Calculated properties

compound  space group  method  cohesive energy [eV/atom]
cubic BAs  F-43m, #216  AFQMC  4.627
monoclinic AlSiTe  C2/m, #12  AFQMC  3.919